Relaxed structures from a DFT study of Cu substituting for Si at the (103)[010] symmetric tilt grain boundary in C11b MoSi2

They can include metastable forms and reference structures, such as a clean host or a free molecule. Learned potentials proposed many of the starting structures, and made any amorphous part.

A slab (CuMo60Si119), relaxed in r2SCAN with the first 15 atoms held:
180
Lattice="8.0044 6.1925 0 -8.0044 6.1925 0 0 0 35.27" pbc="T T F"
Si -2.403 2.334 18.648
Si 0.799 2.334 18.648
Mo -4.004 4.343 18.646
Mo -0.802 4.343 18.646
Mo 2.4 4.343 18.646
Mo 5.601 4.343 18.646
Si -5.604 6.364 18.648
Si -2.403 6.364 18.648
Si 0.799 6.364 18.648
Si 4 6.364 18.648
Si 7.202 6.364 18.648
Si -4.004 8.526 18.648
Si -0.802 8.526 18.648
Si 2.4 8.526 18.648
Mo 0.799 10.535 18.646
Si -2.4 3.869 6.497
Si 0.802 3.869 6.497
Si 4.004 3.869 6.497
Si -0.799 10.062 6.497
Si 2.403 10.062 6.497
Mo -0.796 1.837 6.612
Si -7.203 6.07 6.578
Si -4.001 6.071 6.578
Si -0.8 6.071 6.578
Si 2.402 6.07 6.578
Si 5.604 6.071 6.578
Mo -5.598 8.029 6.612
Mo -2.397 8.029 6.612
Mo 0.805 8.029 6.612
Mo 4.007 8.029 6.612
Si -2.399 2.273 8.514
Si 0.802 2.273 8.514
Mo -4.002 4.358 8.529
Mo -0.801 4.358 8.529
Mo 2.401 4.358 8.529
Mo 5.603 4.358 8.529
Si -5.602 6.415 8.541
Si -2.4 6.415 8.541
Si 0.802 6.415 8.541
Si 4.003 6.415 8.541
Si 7.205 6.415 8.541
Si -4 8.466 8.514
Si -0.798 8.466 8.514
Si 2.403 8.466 8.514
Mo 0.8 10.55 8.529
Si -5.602 4.77 10.541
Si -2.401 4.77 10.541
Si 0.801 4.77 10.541
Si 4.003 4.77 10.541
Si -0.8 10.962 10.541
Mo 0.801 0.633 10.582
Si -0.8 2.691 10.564
Si 2.402 2.691 10.564
Mo -4.002 6.826 10.581
Mo -0.8 6.826 10.581
Mo 2.402 6.826 10.582
Mo 5.604 6.826 10.582
Si -2.401 8.883 10.564
Si 0.801 8.883 10.564
Si 4.003 8.883 10.564
Si -0.8 1.049 12.57
Mo -2.401 3.106 12.587
Mo 0.801 3.106 12.587
Mo 4.003 3.106 12.587
Si -4.002 5.162 12.594
Si -0.8 5.162 12.593
Si 2.402 5.162 12.593
Si 5.604 5.162 12.593
Si -5.602 7.241 12.57
Si -2.401 7.242 12.57
Si 0.801 7.241 12.57
Si 4.003 7.242 12.57
Mo -0.8 9.298 12.587
Mo 2.402 9.298 12.587
Si 0.801 11.355 12.593
Si 0.801 1.443 14.616
Si -4.002 3.528 14.59
Si -0.8 3.528 14.59
Si 2.402 3.528 14.59
Mo -5.603 5.585 14.612
Mo -2.401 5.585 14.612
Mo 0.801 5.585 14.612
Mo 4.003 5.585 14.612
Mo 7.204 5.585 14.612
Si -4.002 7.636 14.616
Si -0.8 7.636 14.616
Si 2.402 7.636 14.616
Si 5.603 7.636 14.616
Si -2.401 9.721 14.59
Si 0.801 9.721 14.59
Mo -0.799 1.864 16.629
Mo 2.402 1.864 16.629
Si -2.402 3.92 16.627
Si 0.8 3.92 16.627
Si 4.002 3.92 16.627
Si -7.204 5.997 16.628
Si -4.002 5.997 16.628
Si -0.8 5.997 16.628
Si 2.402 5.997 16.628
Si 5.603 5.997 16.628
Mo -2.4 8.056 16.629
Mo 0.802 8.056 16.629
Mo 4.004 8.056 16.628
Si -0.8 10.112 16.627
Si 2.401 10.112 16.627
Mo -0.804 1.863 20.659
Mo 2.397 1.864 20.66
Si -2.404 3.92 20.67
Si 0.798 3.92 20.671
Si 3.999 3.919 20.671
Si -7.208 5.997 20.669
Si -4.006 5.997 20.671
Si -0.802 5.997 20.67
Si 2.399 5.997 20.67
Si 5.599 5.997 20.669
Mo -2.407 8.056 20.66
Mo 0.795 8.055 20.659
Mo 3.997 8.055 20.657
Si -0.804 10.112 20.671
Si 2.397 10.113 20.67
Si 0.799 1.445 22.685
Si -4.006 3.526 22.706
Si -0.8 3.526 22.709
Si 2.397 3.526 22.709
Mo -5.611 5.585 22.677
Mo -2.401 5.585 22.677
Mo 0.799 5.586 22.681
Mo 3.999 5.586 22.683
Mo 7.198 5.586 22.681
Si -4.006 7.634 22.686
Si -0.806 7.637 22.685
Si 2.398 7.637 22.682
Si 5.6 7.637 22.681
Si -2.404 9.718 22.709
Si 0.793 9.719 22.709
Si -0.809 1.066 24.726
Mo -2.403 3.111 24.69
Mo 0.8 3.112 24.695
Mo 3.999 3.116 24.696
Si -4.006 5.174 24.702
Si -0.798 5.172 24.705
Si 2.4 5.168 24.711
Si 5.597 5.168 24.711
Si -5.608 7.247 24.736
Si -2.403 7.247 24.736
Si 0.803 7.259 24.726
Si 3.998 7.254 24.724
Mo -0.806 9.305 24.694
Mo 2.397 9.303 24.69
Si 0.791 11.364 24.705
Mo 0.779 0.641 26.733
Si -0.793 2.701 26.749
Mo -4.004 6.778 26.691
Mo -0.785 6.834 26.733
Mo 2.405 6.848 26.738
Mo 5.592 6.848 26.736
Si 0.785 8.894 26.749
Si 3.999 8.909 26.735
Si 2.46 2.67 26.778
Si 0.809 4.748 26.767
Si 4 4.743 26.762
Si -5.618 4.758 26.754
Si -2.395 4.758 26.753
Si -2.463 8.862 26.778
Si -0.815 10.941 26.766
Si -2.396 2.367 28.703
Si 0.871 2.365 28.724
Mo -0.813 4.343 28.666
Mo 2.439 4.325 28.66
Mo 5.563 4.326 28.659
Mo -4.005 4.356 28.653
Si -0.871 8.556 28.727
Si 2.394 8.563 28.702
Mo 0.805 10.535 28.667
Si 0.84 6.342 28.78
Si 7.15 6.341 28.779
Si -5.672 6.434 28.75
Si -2.337 6.431 28.75
Si 4 6.399 28.751
Cu -4.002 8.268 28.959

A slab (CuMo60Si119), relaxed in r2SCAN with the first 15 atoms held:
180
Lattice="8.0044 6.1925 0 -8.0044 6.1925 0 0 0 35.27" pbc="T T F"
Si -2.403 2.334 18.648
Si 0.799 2.334 18.648
Mo -4.004 4.343 18.646
Mo -0.802 4.343 18.646
Mo 2.4 4.343 18.646
Mo 5.601 4.343 18.646
Si -5.604 6.364 18.648
Si -2.403 6.364 18.648
Si 0.799 6.364 18.648
Si 4 6.364 18.648
Si 7.202 6.364 18.648
Si -4.004 8.526 18.648
Si -0.802 8.526 18.648
Si 2.4 8.526 18.648
Mo 0.799 10.535 18.646
Si -2.4 3.87 6.498
Si 0.802 3.87 6.498
Si 4.003 3.87 6.498
Si -0.799 10.062 6.498
Si 2.402 10.062 6.498
Mo -0.796 1.837 6.614
Si -7.204 6.071 6.579
Si -4.002 6.071 6.579
Si -0.8 6.071 6.58
Si 2.402 6.071 6.579
Si 5.603 6.071 6.58
Mo -5.599 8.03 6.614
Mo -2.397 8.03 6.614
Mo 0.805 8.03 6.614
Mo 4.006 8.03 6.614
Si -2.4 2.274 8.515
Si 0.802 2.274 8.515
Mo -4.003 4.358 8.53
Mo -0.801 4.358 8.53
Mo 2.401 4.358 8.53
Mo 5.603 4.358 8.53
Si -5.602 6.416 8.542
Si -2.401 6.416 8.542
Si 0.802 6.416 8.542
Si 4.003 6.416 8.542
Si 7.205 6.416 8.542
Si -4.001 8.466 8.515
Si -0.799 8.466 8.515
Si 2.403 8.466 8.515
Mo 0.8 10.551 8.53
Si -5.603 4.77 10.542
Si -2.401 4.77 10.542
Si 0.801 4.77 10.542
Si 4.003 4.77 10.542
Si -0.8 10.963 10.542
Mo 0.801 0.634 10.582
Si -0.8 2.691 10.565
Si 2.401 2.691 10.565
Mo -4.002 6.826 10.582
Mo -0.8 6.826 10.582
Mo 2.402 6.826 10.582
Mo 5.603 6.826 10.582
Si -2.401 8.884 10.565
Si 0.801 8.884 10.565
Si 4.003 8.884 10.565
Si -0.8 1.05 12.571
Mo -2.401 3.106 12.588
Mo 0.8 3.106 12.588
Mo 4.003 3.106 12.588
Si -4.002 5.163 12.594
Si -0.8 5.163 12.594
Si 2.401 5.163 12.594
Si 5.603 5.163 12.594
Si -5.603 7.242 12.571
Si -2.401 7.242 12.571
Si 0.801 7.242 12.571
Si 4.003 7.242 12.571
Mo -0.801 9.299 12.588
Mo 2.402 9.299 12.588
Si 0.8 11.355 12.594
Si 0.8 1.444 14.617
Si -4.002 3.529 14.591
Si -0.8 3.529 14.591
Si 2.401 3.529 14.591
Mo -5.603 5.586 14.612
Mo -2.401 5.585 14.613
Mo 0.8 5.585 14.612
Mo 4.002 5.586 14.612
Mo 7.204 5.586 14.613
Si -4.003 7.637 14.617
Si -0.8 7.637 14.617
Si 2.401 7.637 14.617
Si 5.603 7.636 14.617
Si -2.401 9.721 14.591
Si 0.801 9.722 14.591
Mo -0.799 1.864 16.63
Mo 2.402 1.865 16.627
Si -2.402 3.921 16.629
Si 0.8 3.921 16.628
Si 4.002 3.921 16.628
Si -7.203 5.998 16.63
Si -4.003 5.998 16.63
Si -0.8 5.998 16.63
Si 2.401 5.998 16.63
Si 5.603 5.998 16.63
Mo -2.4 8.057 16.631
Mo 0.801 8.057 16.627
Mo 4.003 8.056 16.63
Si -0.8 10.114 16.629
Si 2.401 10.114 16.628
Mo 2.395 1.861 20.65
Mo 0.798 8.054 20.65
Mo -0.807 1.866 20.656
Si -2.405 3.923 20.676
Si 0.796 3.92 20.672
Si 3.999 3.919 20.671
Si -7.207 5.995 20.672
Si -4.004 5.999 20.674
Si -0.804 5.999 20.674
Si 2.398 5.995 20.673
Si 5.6 5.997 20.671
Mo -2.406 8.054 20.657
Mo 4 8.058 20.657
Si -0.804 10.111 20.671
Si 2.399 10.113 20.672
Si 0.797 1.442 22.683
Si -4.005 3.527 22.711
Si -0.804 3.527 22.71
Si 2.399 3.522 22.7
Mo -5.605 5.583 22.679
Mo -2.405 5.592 22.695
Mo 0.796 5.583 22.679
Mo 4 5.591 22.675
Mo 7.2 5.59 22.675
Si -3.998 7.637 22.695
Si -0.81 7.636 22.695
Si 2.399 7.635 22.683
Si 5.6 7.636 22.685
Si -2.405 9.719 22.703
Si 0.797 9.715 22.7
Mo 3.959 3.127 24.649
Mo -0.763 9.319 24.649
Si -0.811 1.053 24.729
Mo -2.404 3.111 24.697
Mo 0.793 3.108 24.691
Si 5.6 5.143 24.724
Si -4 5.179 24.713
Si -0.808 5.179 24.713
Si 2.403 5.17 24.705
Si -5.601 7.249 24.726
Si 0.792 7.249 24.726
Si 4.006 7.246 24.729
Mo 2.402 9.3 24.691
Si 0.793 11.362 24.705
Si -2.405 7.31 24.813
Mo 0.788 0.637 26.728
Si -0.777 2.707 26.734
Si 2.421 2.685 26.731
Mo 2.408 6.829 26.728
Mo 5.6 6.856 26.745
Cu -2.403 8.938 26.701
Si 0.775 8.877 26.731
Si 3.975 8.899 26.735
Si -5.621 4.745 26.751
Si 0.813 4.745 26.75
Si 4.052 4.713 26.775
Si -2.404 4.751 26.771
Mo -4.048 6.785 26.77
Mo -0.76 6.785 26.77
Si -0.855 10.906 26.775
Si -3.828 8.622 28.578
Si -0.977 8.619 28.578
Si 0.836 2.325 28.733
Si -2.399 2.399 28.654
Mo -4.027 4.323 28.675
Mo -0.778 4.325 28.674
Mo 2.41 4.301 28.668
Si -2.405 6.389 28.748
Si 3.947 6.402 28.742
Si 7.252 6.403 28.743
Si 2.365 8.518 28.733
Mo 0.787 10.493 28.668
Mo 5.603 4.475 28.772
Si -5.684 6.343 28.77
Si 0.872 6.346 28.771
